formula, system, method, remark, result
amorphous SiO2 on amorphous InGaZnO4 (model 2), In atom (bonded to 5 O at 2.05 to 2.23 Å and 1 F at 2.20 Å; bonded to the added F; 2.6 Å into the amorphous InGaZnO4 from the interface) at an O vacancy with added F (charge +1; 3.5 Å into the amorphous InGaZnO4 from the interface) in a stack, HSE06 ΔSCF, atoms' shifts narrowly missed their lab check; one small model of the interface, In 3d core-level shift relative to the same atom in the defect-free structure 0.75 eV
amorphous SiO2 with 4.1 OH per nm², "band of the rock of CH3 bonded to Si (mixed with the symmetric Si-O stretch of O bonded to two Si; the highest in wavenumber of 3 such; 2 modes per cell) at the reacting site after the step O-H* + O-SiMe2(NMe2)* → (O)2SiMe2* + HNMe2 (earlier: SiMe2(NMe2)2 binds at O-H and loses NMe2 as HNMe2), 1.5 nm² cell", r2SCAN+rVV10, "not checked against measurements; one small patch, and a learned potential made the glass; the product may have lower forms", per-cell infrared absorption intensity for light polarized normal to the surface 14 km/mol
clean α-Al₂O₃(0001) surface, "ligand transfer O* + Hacnac → O-H* + acnac* (acnac = 4-iminopent-2-en-2-olate), which hands acnac to a top Al atom (originally bonded to 3 O), 1.37 nm² surface cell", ωB97M-V//r2SCAN+rVV10, not checked against measurements, "activation energy Ea, referenced to the adsorbed state 0.50 eV; transition-state energy vs. reactants at infinite separation -2.04 eV; barrier height for the reverse reaction 0.90 eV"
In vacancy near the interface of HfO₂ on an In-terminated InAs(001) surface, "6.7 Å into the InAs from interface 2, the lower cation-terminated (001) face of InAs against HfO2, at a site bonded to 4 As, Fermi level at the VBM of InAs, against tetragonal In", r2SCAN, one site in one model; the defect moves or rebonds away from this site; not checked against measurements, "formation energy, charge state +3 3.01 eV; formation energy, charge state +2 3.30 eV; formation energy, charge state +1 2.75 eV; formation energy, charge state 0 3.30 eV"